Simulation summary

Li₃N₂ (Immm, No. 71)
functional: r²SCAN, from the optical spectrum
plasma energy of the free electrons: 4.41 eV

elpasolite cesium sodium yttrium fluoride (Fm3̄m, No. 225)
functional: r²SCAN
calculated band gap: 8.09 eV

SnGa₂MgN₄ (I4̄2m, No. 121)
functional: HSE
calculated least direct gap: 2.40 eV
calculated band gap with spin-orbit coupling: 2.39 eV

SrMnC₂O₆ (P3̄1c, No. 163)
functional: r²SCAN+U, with HSE06's ε∞
static permittivity: 10.2

MgGeTeO₆ (P4₂nm, No. 102), temperature: 300
functional: Boltzmann equation in PET-MAD, on a structure that the potential relaxed and DFT didn't
mean lattice thermal conductivity at 300 K by the Boltzmann equation in a learned potential: 23.60 W/(m K)
lattice thermal conductivity in its best direction at 300 K by the Boltzmann equation in a learned potential: 26.37 W/(m K)
lattice thermal conductivity in its worst direction at 300 K by the Boltzmann equation in a learned potential: 22.22 W/(m K)
ratio of the best direction's lattice thermal conductivity to the worst's at 300 K by the Boltzmann equation in a learned potential: 1.19
mean lattice thermal conductivity with one isotope of each element at 300 K by the Boltzmann equation in a learned potential: 24.34 W/(m K)
mean width of the phonons, as a share of their frequency, at 300 K by the Boltzmann equation in a learned potential: 0.84 %

GdAuO3 (Pbcm)
functional: r²SCAN
bulk modulus: 126 GPa

NiLaCaN₂ (Pnma, No. 62)
functional: r²SCAN
remark: the magnetic order is undecided
largest atomic moment: 0.68 μB
magnetisation: 0.00 T
size of the spin polarisation at Fermi level: 0.00 %
lead of parallel spins over the best other order: -2 meV per magnetic atom

LaTe (P-6m2)
functional: GGA-PBEsol
energy of formation: -1.49 eV/atom
experiment: LaTe (Fm-3m): formation enthalpy = -279.2 kJ/mol (298 K, Knudsen effusion mass spectrometry)

Ru₇Pa₄As₆ (Im3̄m, No. 229)
functional: Meep, on r²SCAN
wire-grid extinction ratio at 365 nm: 38.9 dB
wire-grid transmittance at 365 nm: 64 %

SbOF (P21/c)
functional: r²SCAN+D4
energy of formation: -1.93 eV/atom

PdNiO₃ (R3c, No. 161)
functional: r²SCAN+U
calculated least direct gap: 0.80 eV

Dy₂H₄S (R3̄m, No. 166)
functional: r²SCAN+rVV10
density: 7.35 g/cm³